Co3Pd9Te8 [#155]
functional: DFT (r2SCAN)
shear modulus μ: 32 GPa
E: 85 GPa